Simulation summary

We ran HSE06 on PbHgAg$_2$S$_2$Te$_2$ (space group C2) (remark: doubtful) and found that its computed smallest direct gap is 0.203 eV.
When Ni$_3$Mo (space group P6$_3$/mmc) is calculated with PET-OMat-S (machine-learned potential), the incompressibility is 225 GPa.
When ordered MoSe$_{1.5}$Te$_{0.5}$ (space group R3m) is calculated with r2SCAN+rVV10, the heat of formation is -0.62 eV per atom.
When Ga$_6$InAs$_3$Sb$_4$ (space group R3m) is calculated with MACE-MPA-0 (machine-learned potential), the mean atomic volume is 28.2 Å³/atom.
When SnCoF$_6$ (space group I4/m) (AFM, alternating (101) planes) is calculated with PBEsol, the magnetic moment is 0.00 μ_B/atom.
We ran r2SCAN on orthorhombic AgCNS (space group Pnnm) and found that its longest S–X distance (X = first-shell neighbor) is 1.644 Å.
We ran PBEsol on MnAuF6 (space group R-3) and found that its heat of formation is -1.69 eV per atom.
When ZrPb (space group Cmcm) is calculated with HISS, the mean atomic volume is 24.3 Å³/atom.
When InAl3PSb3 (space group Pmm2) is calculated with PBEsol, the incompressibility is 57 GPa.
We ran rev-vdW-DF2 on AgTi (space group Fd$\bar{3}$m) (remark: doubtful: it includes the strain energy of another functional's geometry) and found that its energy relative to the ordered R$\bar{3}$m structure is 114.5 meV/atom.
When Sn$_2$TiZr$_2$Se$_{10}$ (space group P3m1) (under uniaxial strain of -2.4% in the [1$\bar{1}$00] direction) is calculated with HSE06+D3, the lattice parameter a is 3.688 Å, the unit-cell edge length c is 31.61 Å, the density is 5.526 g/cm3, the avg. NN distance r$_{NN}$ is 2.638 Å, the shortest bond length from Ti to its first coordination sphere is 2.564 Å and the longest Ti–X distance (X = first-shell neighbor) is 2.592 Å.
We ran EV93 on Pb2Mg3S4Se (space group R3m) and found that its average electron effective mass is 0.95 m_0.